Calculated properties

When Sn₂GeSiS₈ (Cmm2, #35) is calculated with MACE-MPA-0 (machine-learned potential), the formation energy is -0.15 eV atom⁻¹.
When GeBi3SbS7 (P3m1) is calculated with rev-vdW-DF2, the formation energy is -0.42 eV atom⁻¹.
When K4HI3 (P4/mmm) is calculated with PBE+D3, the formation energy is -1.30 eV atom⁻¹.
When vanadium(V) oxide (V₂O₅) (I4/mmm, #139) is calculated with RPBE, the formation energy is -2.06 eV atom⁻¹. In experiments on V2O5 (Pmmn), the formation enthalpy is -1552 kJ/mol, or -2.298 eV/atom (298 K).
We ran DFT (PBEsol) on AsAlNSb (P3m1) and found that its formation energy is 0.38 eV atom⁻¹.
We ran PET-OMat-S (machine-learned potential) on In₂B₃N₃P₂ (Cm, #8) and found that its formation energy is -0.08 eV atom⁻¹.
We ran DFT-LDA on AlMoWCu (F-43m, #216) and found that its formation energy is 0.17 eV atom⁻¹.
When Hf₇ZrSi₈ (Pmmm, #47) is calculated with DFT (PBEsol), the formation energy is -0.55 eV atom⁻¹.